DFT results

high-temperature clinoenstatite (MgSiO3) (space group C2/c), native silicon interstitial | r2SCAN with HSE06 band edges (remark: further charges may be stable) | zero phonon line (hole capture at charge 0): 4.13 eV | relaxation energy (hole capture at charge 0): 1.42 eV | mean phonon energy (hole capture at charge 0): 72 meV | lower bound on the Huang Rhys factor (hole capture at charge 0): 19.6 | classical barrier to nonradiative capture (hole capture at charge 0): 1.29 eV | emission peak if radiative (hole capture at charge 0): 2.71 eV
kieserite (MgSO4·H2O), nitrogen substituting for oxygen, at (0.2, 0.48, 0.85), Wyckoff 8f | r2SCAN with HSE06 band edges (remark: further charges may be stable) | zero phonon line (electron capture at charge 0): 5.09 eV | relaxation energy (electron capture at charge 0): 2.15 eV | mean phonon energy (electron capture at charge 0): 114 meV | lower bound on the Huang Rhys factor (electron capture at charge 0): 18.8 | classical barrier to nonradiative capture (electron capture at charge 0): 1.01 eV | emission peak if radiative (electron capture at charge 0): 2.94 eV